Calculated properties

Formula, Space group, Method, net magnetization [μ_B/atom]
ordered Zr0.25Ti0.75N, R-3m, r²SCAN, 0.0
In2Cu2La, C2/m, r2SCAN+rVV10, 0.0
AuLaO2, P6_3/mmc, r²SCAN, 0.0
Sr3CaO4, Pm-3m, r2SCAN+rVV10, 0.0
molybdenum monoarsenide, P-6m2, r²SCAN, 0.0
Ag2CdGeTe4, I-4, r2SCAN+rVV10, 0.0
Zr5O2N5, C2/m, r²SCAN, 0.0
TlKBr4, Pnna, HSE06+D3, 0.0